Simulation summary

Ag5Se2S [Imm2], (100) surface, 10.9 Å film; r2SCAN; near-Fermi-level density of states (DOS, window half-width ≈ 0.2 eV) 0.496 states/eV per atom